Simulation summary

According to r2SCAN meta-GGA, neutral boron at an interstitial site (B_i) in tetragonal FeSi2 (24-atom cell) has a mean density of states in a window of roughly ±0.4 eV centred on E_F of 0.335 states/eV per atom, a spin polarization around the Fermi energy of 28.58 % and a largest atomic spin magnetic moment of 0.999 μB.

At the PW91 level, Ti [Cmmm] (under +3% of biaxial strain in the (10-10) plane) shows a mean density of states in a window of roughly ±0.4 eV centred on E_F of 1.242 states/eV per atom.

At the DFT (PBEsol) level, Mg substituting for Ag (next to 12 Ag) in LiAg7 [Fm-3m] (1 in 28) shows a mean density of states in a window of roughly ±0.4 eV centred on E_F of 0.280 states/eV per atom.

At the DFT-LDA level, Mo4Se3Te5 [Pm] shows a mean density of states in a window of roughly ±0.4 eV centred on E_F of 0.343 states/eV per atom, a G_VRH of 22.56 GPa, an aggregate Young's modulus Y (VRH) of 58.80 GPa and a ν_H of 0.303.

At the DFT (PBEsol) level, a gallium-for-platinum substitution (Ga_Pt) (site 1 of 2) in Mn3Mo3Pt2 [P-6m2] (16.7% Ga) shows a mean density of states in a window of roughly ±0.4 eV centred on E_F of 0.876 states/eV per atom.

According to DFT (PBEsol), a gallium-for-silicon substitution (Ga_Si) (site 1 of 2) in GePt8Si3 [C2/m] (11.1% Ga) has a mean density of states in a window of roughly ±0.4 eV centred on E_F of 0.284 states/eV per atom.

At the r2SCAN meta-GGA level, CMoNTa [P-6m2] shows a mean density of states in a window of roughly ±0.4 eV centred on E_F of 0.418 states/eV per atom.

At the LDA+SOC level, a zinc-for-gold substitution (Zn_Au) (site 2 of 3) in Au5CuSn6 [R-3] (20% Zn) shows a mean density of states in a window of roughly ±0.4 eV centred on E_F of 0.386 states/eV per atom.